Calculated properties

Ba₂HO₆SrTa [P1] by r²SCAN -> theoretical bandgap energy 4.6 eV
Cd₃P₂S₂Sn [Pmc2₁] by HSE06 -> theoretical bandgap energy 1.2 eV
Zr2Pt3AgSb3 [Imm2] by HSE06 -> theoretical bandgap energy 0.9 eV
LiLuZnN2 [P3m1] by DD-r2SCANH with spin-orbit coupling -> theoretical bandgap energy 3.0 eV
Na₅Nb₇O₂₄Sr₄ [R3] by DD-r2SCANH with spin-orbit coupling -> theoretical bandgap energy 5.1 eV
O₂ScTl [Pmmn] by HSE06 -> theoretical bandgap energy 2.8 eV
matlockite-type BrFSr by HSE06 -> theoretical bandgap energy 6.5 eV
GeMgSr [Pnma] by HSE06 -> theoretical bandgap energy 0.4 eV
GaO₄Sb [Cmmm], start: r²SCAN by GW (G0W0@r2SCAN) -> theoretical bandgap energy 3.6 eV
Cl₆Cu₂HoLi [Pmn2₁] by HSE06 (remark: 4f levels left out) -> theoretical bandgap energy 4.5 eV
α-Li₂O₅Te₂ by HSE06 -> theoretical bandgap energy 4.5 eV
AgF₆Sb [R3̄] by HSE06 -> theoretical bandgap energy 3.8 eV